Task: estimate the harmonic transition-state theory on optB88-vdW//rev-vdW-DF2 result for the reaction Ru(cymene)(chd)* → Ru(cyclo[C(CH(CH3)2)CHCHC(CH2)CHCH])(chd)* + H* on Ru(0001) precovered with 5.7 NH per nm² (1.59 nm² cell, chd: 1,3-cyclohexadiene, cymene: p-cymene) (remark: the same calculation in rev-vdW-DF2 missed its lab check on clean surfaces' barriers; may be too fast, as any rise to the separated fragments isn't counted).
Answer: log10(k$_{1}$/s⁻¹), forward step, T = 200 °C 3.5, log10(k$_{1}$/s⁻¹), forward step, T = 300 °C 4.9 and log10(k$_{1}$/s⁻¹), forward step, T = 400 °C 6.0

Q: What does PBEsol give for brookite TiO2 (stress-free) (remark: the same calculation in r2SCAN+rVV10 missed its lab check; these methods wrongly put other TiO2 phases below rutile; the brookite cell's phonons weren't tested)?
A: The energy difference ΔE relative to the rutile structure is -41.3 meV per formula unit.

Q: What does r2SCAN+rVV10 give for wurtzite AlN with Lu on 50% of the cation sites (stress-free, one quasi-random Al24Lu24N48 cell, uniform polarization reversal through the layered hexagonal structure)?
A: The volume per cation site at the transition state is 25.25 Å^3, the c/a (TS) is 1.271 and the calculated band-gap energy (at the transition state) is 1.39 eV.

Task: estimate the rev-vdW-DF2 result for the dissociation of adsorbed CH$_{3}$CHCHC(CH$_{3}$)O into adsorbed CH$_{3}$CCHC(CH$_{3}$)O and H on the Al/Ir-terminated IrAl(110) surface (remark: this method missed its lab check).
Answer: forward activation barrier from the adsorbed reactant 0.82 eV and TS energy vs. gas-phase reactant -1.10 eV

Task: estimate the HISS result for N on O's site in amorphous Ga-Zn oxide (Ga:Zn = 2:1) (at an O site originally bonded to Ga at 1.85 Å, Ga at 1.90 Å, Ga at 1.90 Å, Fermi level at the conduction band minimum, against ½N2 and ½O2) (remark: a learned potential made the glass; not checked against measurements, and a related check on crystals missed; one site in one model).
Answer: energy required to form the defect in charge state +1 6.38 eV and energy required to form the defect in charge state -1 2.35 eV

Q: What does HSE06 on r2SCAN geometries give for an O atom (bonded to 3 In and 1 Ga; 3.04 Å from the defect) at interstitial H (charge -1; as H on metal; nearest metals In at 1.8 Å, In at 2.2 Å, In at 2.5 Å, In at 3.0 Å and In at 3.2 Å) in a-InGaO (In:Ga = 2:1) (remark: such values missed their lab check; a learned potential made the glass; usually not the lowest form at this charge; includes a lasting rearrangement of the glass)?
A: The ¹⁷O C_Q is 3.09 MHz.

Q: What does B2GP-PLYP-D3(BJ)//ωB97X-D3(BJ) give for the gas-phase dissociation Ni(vtms)(CO)2 → Ni(vtms)(CO) + CO (vtms: vinyltrimethylsilane) (remark: not checked against measurements)?
A: The D_0 is 1.75 eV.

Task: estimate the RPBE//r2SCAN+rVV10 result for the etch step (*O)3Si(CH3) + HCl(g) → (*O)2SiCl(CH3) + *OH (HCl breaking the Si-O back bond) on non-crystalline SiO$_{2}$ carrying 4.1 Si-CH$_{3}$ moieties per nm² (four-coordinate Si site, Si-O = 1.61/1.64/1.66 Å and Si-C = 1.84 Å in the initial state, 1.66 Å bond dissociates, 1.45 nm² periodic cell) (remark: not checked against measurements; one patch of a glass that a learned potential made; one site of one small amorphous model).
Answer: ΔE$_{ads}$ prior to reaction (< 0 when bound) -0.04 eV and product energy relative to the separated reactants at the best site found -0.88 eV